First-principles data

r2SCAN+rVV10 gives La2ReO4Cl2 in Cmmm an energy of formation of -2.80 eV/atom. HSE06 predicts that the zinc palladium oxide Zn28PdO30 in Cm has an energy of formation of -1.45 eV/atom.